DFT results

BaSrHfNbO₆ (F4̄3m, #216) by GGA-PBEsol → density of states within about 0.2 eV of the Fermi level 0.214 states/eV per atom
vanadium disulfide (R3̄m, #166), on the lattice of NbS2 by r²SCAN → density of states within about 0.2 eV of the Fermi level 0.342 states/eV per atom, mean Fermi velocity 1.220 10⁵ m/s, spin polarisation near the Fermi level 97.52 %, largest spin moment on one atom 1.230 μB
W2TaVC4 (R-3m) by HSE → density of states within about 0.2 eV of the Fermi level 0.361 states/eV per atom
Sc₄AlGa₃ (Cm, #8), at 10 GPa by GGA-PBEsol → density of states within about 0.2 eV of the Fermi level 1.042 states/eV per atom
MnP-type palladium monosilicide (Pnma, #62), -3% biaxial strain in the (001) plane, other dimensions held by r²SCAN+SOC → density of states within about 0.2 eV of the Fermi level 0.256 states/eV per atom, energy relative to the unstrained cell 32.15 meV/atom, mean in-plane stress, positive in tension -12.56 GPa
Sn₅Si₂C (P3m1, #156), at 4 GPa by r²SCAN → density of states within about 0.2 eV of the Fermi level 0.184 states/eV per atom
ScCd₂ (P6/mmm, #191) by BEEF-vdW → density of states within about 0.2 eV of the Fermi level 0.803 states/eV per atom, mean Fermi velocity 4.625 10⁵ m/s, shear modulus (Hill average) 30.78 GPa, Young's modulus (Hill average) 78.54 GPa, elastic constant C11 115.7 GPa, elastic constant C12 40.53 GPa
ZrAuCu₄ (F4̄3m, #216), +1.6% biaxial strain in the (111) plane by DFT-LDA → density of states within about 0.2 eV of the Fermi level 0.555 states/eV per atom